Computed values

Q: What does B3LYP-D4/C-PCM give for the third transition state in the aqueous cleavage of the Ge-O bond of Ge(OH)3-OSi(OH)3 (a cluster model of SiGe's oxide) by HF with H3O⁺ (3 further explicit waters, etchant at 1 mol/L, its parts already together, associative path; at this point: Ge-O breaks)?
A: The Ge-O distance (bond to the leaving group) is 2.762 Å and the magnitude of the imaginary frequency is 45 cm-1.